atomic H adsorbed on fluorinated α-Al2O3(1-102), with 8.2 terminal F and 8.2 bridging F per nm², coverage 0.82 per nm² / rev-vdW-DF2//r2SCAN+rVV10 (remark: not checked against measurements; the surface is metastable, as it has a lower form) / adsorption energy (negative if bound): -0.07 eV / adsorption energy referenced to half a gas-phase H₂ molecule: 2.35 eV
(0001) surface of β-Si₃N₄ with NH₂ and NH coverages of 6.0 and 6.0 nm⁻², surface N atom (bonded to 3 H and Si; donating an H bond to N, donating an H bond to O, donating an H bond to S; level with the adsorbate-free surface's top heavy atom) beside reacted MeSO3H (split into CH3O3S (with no bond to the surface) and H (on N)), coverage 0.67 per nm² / HSE06 ΔSCF on r2SCAN+rVV10 geometries (remark: its lab check passed, but had no case like this; other products may be lower) / N 1s BE (vs. E_vac of the adsorbate-free surface, one-point calibration to experiment): 404.41 eV / ΔBE(N 1s) vs. the substrate peak: 3.97 eV